Within SevenNet-l3i5 (machine-learned potential), monoclinic Ga₃Al₂Bi₃Sb₂ [C2] (+2.4% biaxial strain in (001), no Poisson relaxation) (remark: without LO-TO splitting) is found to have a maximum zone-center phonon frequency (no LO-TO splitting) of 215 1/cm.